## infinite-layer CuCaO2, 600 K
r2SCAN results
intragrain lattice thermal conductivity along a for a grain size of 100 nm: 4.8 W m-1 K-1
κ_L along b in a single 100 nm grain: 4.8 W m-1 K-1
lattice thermal conductivity along the c axis within a single 100 nm grain: 3.4 W m-1 K-1